{"compound": "C5H7Br2ClN2O", "space_group": "P21/c", "method": "r2SCAN+rVV10", "minimum hydrogen–chlorine bond distance d_min [Å]": 2.08}
{"compound": "Au2LaGe2", "space_group": "P4/nmm", "method": "r²SCAN", "minimum gold–germanium bond distance d_min [Å]": 2.51, "minimum lanthanum–germanium bond distance d_min [Å]": 3.41}
{"compound": "Zn4AuAg3", "space_group": "I4/mmm", "method": "r²SCAN", "minimum silver–zinc bond distance d_min [Å]": 2.72, "minimum gold–zinc bond distance d_min [Å]": 2.72}
{"compound": "Cd2At3Br", "space_group": "Pmm2", "method": "r2SCAN+rVV10", "minimum cadmium–bromine bond distance d_min [Å]": 2.65, "minimum cadmium–astatine bond distance d_min [Å]": 2.87}
{"compound": "NbLiSeS", "space_group": "P-3m1", "method": "r²SCAN", "minimum niobium–sulfur bond distance d_min [Å]": 2.52, "minimum lithium–sulfur bond distance d_min [Å]": 2.58, "minimum niobium–selenium bond distance d_min [Å]": 2.61, "minimum lithium–selenium bond distance d_min [Å]": 2.65}
{"compound": "Ca3MgAu4", "space_group": "P4/mmm", "method": "r²SCAN", "minimum magnesium–gold bond distance d_min [Å]": 2.90, "minimum calcium–gold bond distance d_min [Å]": 3.11}
{"compound": "AmZnCsTe3", "space_group": "Cmcm", "method": "r2SCAN+rVV10", "minimum zinc–tellurium bond distance d_min [Å]": 2.64, "minimum americium–tellurium bond distance d_min [Å]": 3.12, "minimum cesium–tellurium bond distance d_min [Å]": 3.79}
{"compound": "CoZnGe", "space_group": "P4/nmm", "method": "r²SCAN", "minimum cobalt–germanium bond distance d_min [Å]": 2.40, "minimum zinc–germanium bond distance d_min [Å]": 2.52}
{"compound": "Al2CuTe3I", "space_group": "Cm", "method": "r2SCAN+rVV10", "minimum aluminum–iodine bond distance d_min [Å]": 2.55, "minimum copper–tellurium bond distance d_min [Å]": 2.55, "minimum aluminum–tellurium bond distance d_min [Å]": 2.61}
{"compound": "RuY2Si2", "space_group": "C2/m", "method": "r²SCAN", "minimum ruthenium–silicon bond distance d_min [Å]": 2.39, "nearest-neighbour Si–Si distance [Å]": 2.52, "minimum yttrium–silicon bond distance d_min [Å]": 2.91}
{"compound": "Mg14CoMnO16", "space_group": "Pmmm", "method": "r2SCAN+U", "minimum magnesium–oxygen bond distance d_min [Å]": 2.05, "minimum cobalt–oxygen bond distance d_min [Å]": 2.08, "minimum manganese–oxygen bond distance d_min [Å]": 2.11}
{"compound": "SnNpLi2Cl8", "space_group": "P-1", "method": "r2SCAN+U", "minimum lithium–chlorine bond distance d_min [Å]": 2.34, "minimum neptunium–chlorine bond distance d_min [Å]": 2.59, "minimum tin–chlorine bond distance d_min [Å]": 2.77}
{"compound": "Bi2In5", "space_group": "C2/m", "method": "r2SCAN+rVV10", "nearest-neighbour In–In distance [Å]": 2.99, "minimum indium–bismuth bond distance d_min [Å]": 3.13}
{"compound": "PuNa2GeSe4", "space_group": "P2/m", "method": "r2SCAN+rVV10", "minimum plutonium–selenium bond distance d_min [Å]": 2.79, "minimum germanium–selenium bond distance d_min [Å]": 2.80, "minimum sodium–selenium bond distance d_min [Å]": 2.99}
{"compound": "ScLiCl4", "space_group": "P2/m", "method": "r2SCAN+rVV10", "minimum scandium–chlorine bond distance d_min [Å]": 2.44, "minimum lithium–chlorine bond distance d_min [Å]": 2.53}
{"compound": "Co6La12Ge", "space_group": "Im-3", "method": "r²SCAN", "nearest-neighbour Co–Co distance [Å]": 2.27, "minimum lanthanum–cobalt bond distance d_min [Å]": 2.79, "minimum lanthanum–germanium bond distance d_min [Å]": 3.66}